First-principles data

dibarium silicide (Pnma), interstitial Li, in the growth limit that most favours this defect
functional: r2SCAN with HSE06 band edges
formation energy with Fermi level in mid gap: 0.43 eV

zinc gallate (Imma), O self-interstitial, in the growth limit that most favours this defect
functional: r2SCAN with HSE06 band edges
remark: further charges may be stable
formation energy with Fermi level in mid gap: 3.65 eV

rubidium cadmium chloride (Pnma), In substitutional on Cd, in the growth limit that most favours this defect
functional: r2SCAN+rVV10 with HSE06 band edges
remark: further charges may be stable
formation energy with Fermi level in mid gap: -0.30 eV

Ba2HfSe2S2 (I4/mmm), Tb on Ba's site, in the growth that favours it most
functional: r2SCAN+rVV10 with HSE06 band edges
formation energy with Fermi level in mid gap: -0.01 eV